DFT results

| formula | symmetry | case | functional | remark | result |
|---|---|---|---|---|---|
| ordered Ge0.125Si0.875 | C2/m, no. 12 | +1.5% biaxial strain parallel to (010), zero out-of-plane strain | r²SCAN | doubtful | energy relative to the unstrained cell 6.526 meV/atom |
| Sc3AlN4 | Cmmm | +1.6% biaxial strain in the (001) plane | PBEsol | - | longest distance from Sc to its first shell of neighbours 2.264 Å; strain normal to the (001) plane -0.717 % |